Formula; Symmetry; Case; Method; Near-Fermi-level density of states (DOS, window half-width ≈ 0.2 eV) [states/eV per atom]
InGa2PSb2; P3m1; at 2 GPa; r2SCAN meta-GGA; 0.071